DFT results

Mg₂PdZn in P4/mmm, (110) face, 9.1 Å film by GGA-PBEsol -> calculated bandgap energy 0.00 eV
Zn₅S₃Se₂ in C2, (100) face, 8.6 Å film by GGA-PBEsol -> conduction band minimum below the vacuum level 4.21 eV